Calculated properties

Calculations on tetragonal NbFe4Al3 (space group P4/mmm) with r²SCAN + spin-orbit coupling yield an orbital moments (spins along c, Fe) of 0.054 μB and an orbital moments (spins along a, Fe) of 0.052 μB. Calculations on thortveitite-type Cr2P2O7 with r²SCAN + spin-orbit coupling yield an orbital moments (spins along [−0.79 0 1], Cr) of -0.034 μB and an orbital moments (spins along [0.59 0 1], Cr) of -0.011 μB.